Task: estimate the r2SCAN + SOC result for electrons in CdSnAsP (Cc) (remark: The undoped crystal's own electrons and holes change the coefficient by 10 μV/K or more up to 10¹⁸ per cm³ at 900 K, and the second set's often at heavier doping and lower temperature too. Those values hang on the gap, and on giving electrons and holes the same relaxation time. r2SCAN usually makes a gap too narrow. HSE06 gives these bands a gap of 0.74 eV).
Answer: peak thermoelectric power factor per relaxation time at 900 K for a thermopower magnitude of 100 μV/K or more 4.2 ×10¹⁰ W/(m K² s)

Q: What does r2SCAN give for the Sc 2p core level of ScSb₃Te₆ (R3̄m, rhombohedral) (reference: scandium, in space group 194)?
A: The electron binding energy with the valence band edge Ev taken as zero is 399.56 eV, the core-level binding energy shift is 1.26 eV, the initial-state term of the binding energy shift ΔEB is 1.00 eV and the screening contribution to the core-level shift is 0.26 eV.

Task: estimate the r2SCAN+rVV10 result for Ba₂GeTe₂Se₂ (P2₁/m, monoclinic).
Answer: max. phonon frequency 281 cm^-1, maximum ωLO(Γ) 281 cm^-1, first moment of the normalized phonon density of states 111 cm^-1, TD derived from the average phonon frequency 213 K, maximum phonon gap 54 cm^-1 and zero-point energy 20.7 meV per atom

Q: What does r2SCAN + SOC give for germanium monoselenide (GeSe) (R3̄m, rhombohedral) (remark: The undoped crystal's own electrons and holes change the coefficient by 10 μV/K or more up to 10¹⁹ per cm³ at 300 K, up to 10²⁰ at 600 K and up to 10²⁰ at 900 K, and the second set's often at heavier doping and lower temperature too. Those values, of which some even have their sign reversed, hang on the gap, and on giving electrons and holes the same relaxation time. r2SCAN usually makes a gap too narrow. HSE06 gives these bands a gap of 0.19 eV)?
A: The intrinsic thermopower at 300 K with a scattering rate proportional to the density of states is 23 μV K⁻¹, the intrinsic thermopower at 600 K with a scattering rate proportional to the density of states is 49 μV K⁻¹ and the intrinsic thermopower at 900 K with a scattering rate proportional to the density of states is 52 μV K⁻¹.

Task: estimate the r2SCAN+U and HSE06 result for Ni2GaSbO6 (R3).
Answer: static dielectric constant κ 11.0

Task: estimate the r2SCAN result for La₃ScO₆ (R3̄, rhombohedral).
Answer: energy above the hull (EAH) 44 meV per atom, cohesive energy 7.00 eV per atom and crystallographic density Dx 5.61 g/cm³

Q: What does r2SCAN give for Eu₂SiO₃Cl₂ (I4/m, tetragonal)?
A: The one-dimensional rms displacement of Eu atoms at 0 K is 0.038 Å, the one-dimensional rms displacement of Si atoms at 0 K is 0.041 Å, the one-dimensional rms displacement of O atoms at 0 K is 0.058 Å and the one-dimensional rms displacement of Cl atoms at 0 K is 0.064 Å.

Task: estimate the HSE06 + SOC result for electron carriers in potassium metatitanate (K₂TiO₃) (Cmcm, orthorhombic).
Answer: S at carrier concentration 1e+18 cm⁻³ and T = 300 K -584 μV K⁻¹, S at carrier concentration 1e+19 cm⁻³ and T = 300 K -387 μV K⁻¹, S at carrier concentration 1e+20 cm⁻³ and T = 300 K -201 μV K⁻¹ and S at carrier concentration 1e+21 cm⁻³ and T = 300 K -80 μV K⁻¹

Q: What does r2SCAN give for cotunnite hafnium dioxide (Pnma, orthorhombic)?
A: The elastic compliance S11 at 0 K is 2.83 1/TPa, the elastic compliance S22 at 0 K is 3.61 1/TPa, the elastic compliance S33 at 0 K is 3.31 1/TPa, the elastic compliance S12 at 0 K is -0.91 1/TPa, the elastic compliance S13 at 0 K is -1.08 1/TPa and the elastic compliance S23 at 0 K is -0.78 1/TPa.

Task: estimate the r2SCAN result for Ba₃ZnRu₂O₉ (P3̄m1, trigonal).
Answer: phonon free energy at 50 K 55 meV per atom, phonon free energy at 100 K 53 meV per atom, phonon free energy at 200 K 42 meV per atom, phonon free energy at 298 K 22 meV per atom, phonon free energy at 600 K -77 meV per atom and phonon free energy at 1000 K -265 meV per atom

Task: estimate the r2SCAN result for BaCaCoN₂ (C2/m, monoclinic) (300 K).
Answer: lattice thermal conductivity 4.9 W m⁻¹ K⁻¹, isotopically pure lattice thermal conductivity 4.9 W m⁻¹ K⁻¹, lattice thermal conductivity including grain-boundary scattering (100 nm grains) 3.1 W m⁻¹ K⁻¹, phonon thermal diffusivity Dph 2.6 mm²/s, constant-volume heat capacity 1.85 MJ/(m³ K) and heat-capacity-weighted anharmonic linewidth-to-frequency ratio in percent 2.3

Task: estimate the r2SCAN result for HfSn₂ (P6₂22, hexagonal).
Answer: one-dimensional rms displacement of Hf atoms at 298 K 0.074 Å and one-dimensional rms displacement of Sn atoms at 298 K 0.080 Å

Task: estimate the r2SCAN result for Nd₃TaO₇ (C222₁, orthorhombic) (600 K).
Answer: lattice thermal conductivity 1.9 W m⁻¹ K⁻¹, isotopically pure lattice thermal conductivity 1.9 W m⁻¹ K⁻¹, lattice thermal conductivity including grain-boundary scattering (100 nm grains) 1.6 W m⁻¹ K⁻¹, phonon thermal diffusivity Dph 0.70 mm²/s, constant-volume heat capacity 2.65 MJ/(m³ K) and heat-capacity-weighted anharmonic linewidth-to-frequency ratio in percent 7.2

Task: estimate the r2SCAN result for europium hydride chloride (EuHCl) (P4/nmm, tetragonal).
Answer: energy above the hull (EAH) 0.0 meV per atom, cohesive energy 3.71 eV per atom and crystallographic density Dx 5.61 g/cm³

Q: What does r2SCAN + SOC give for holes in Pb2(SeO4)F2 (C2/c)?
A: The S at carrier concentration 1e+18 cm⁻³ and T = 600 K is 658 μV K⁻¹, the S at carrier concentration 1e+19 cm⁻³ and T = 600 K is 460 μV K⁻¹, the S at carrier concentration 1e+20 cm⁻³ and T = 600 K is 262 μV K⁻¹ and the S at carrier concentration 1e+21 cm⁻³ and T = 600 K is 78 μV K⁻¹.

Task: estimate the HSE06 + SOC result for BiCuZrS₄ (Imma, orthorhombic).
Answer: a-axis Seebeck coefficient αa (undoped, T = 600 K) -417 μV K⁻¹, a-axis Seebeck coefficient αa (undoped, T = 900 K) -363 μV K⁻¹, undoped thermopower at 600 K with ∇T along b -322 μV K⁻¹, undoped thermopower at 900 K with ∇T along b -235 μV K⁻¹, Sc (undoped, 600 K) 534 μV K⁻¹ and Sc (undoped, 900 K) 476 μV K⁻¹

Task: estimate the r2SCAN result for defect chalcopyrite manganese gallium selenide.
Answer: orientation-averaged linear CTE (1000 K) 8.9 ppm/K and orientation-averaged linear CTE (1300 K) 8.9 ppm/K

Task: estimate the PBEsol + SOC result for Ir₂B₃ (P6₃/mmc, hexagonal).
Answer: resistivity at 300 K with current parallel to a 38 μΩ cm and c-axis resistivity at 300 K 400 μΩ cm

Q: What does r2SCAN give for CaCu₂O₃ (Pmmn, orthorhombic)?
A: The specific heat capacity at constant volume cV (T = 298 K) is 0.567 J g⁻¹ K⁻¹.

Task: estimate the r2SCAN+U result for Ca₂ZnFeSi₄O₁₂ (C2, monoclinic) (remark: without LO-TO splitting).
Answer: highest phonon wavenumber at q = 0 (without LO–TO splitting) 1053 cm^-1

Q: What does r2SCAN give for SrPtWO₆ (P312, trigonal) (600 K)?
A: The median mean free path Λ of thermal energy carriers is 10 nm, the median vg of heat-carrying phonons is 2.2 km/s and the median phonon lifetime (heat-carrying modes) is 4.1 ps.

Q: What does r2SCAN give for Sr₃Al₂WO₉ (P3̄m1, trigonal) (300 K)?
A: The median mean free path Λ of thermal energy carriers is 24 nm, the median vg of heat-carrying phonons is 3.7 km/s and the median phonon lifetime (heat-carrying modes) is 6.9 ps.

Task: estimate the r2SCAN result for Ba₃Mo₂O₆N₂ (R3̄m, rhombohedral) (remark: has imaginary modes).
Answer: electronic part of the relative permittivity (εel) 3.93, refractive index 1.98, Δn 0.132, below-bandgap Fresnel reflectance 0.109, clamped-ion polarisability 26.2 Å³ per formula unit and highest LO frequency of the IR-active modes 1051 cm^-1

Task: estimate the r2SCAN result for orthorhombic perovskite barium cerate (Pnma, orthorhombic) (remark: without LO-TO splitting).
Answer: highest phonon wavenumber at q = 0 (without LO–TO splitting) 672 cm^-1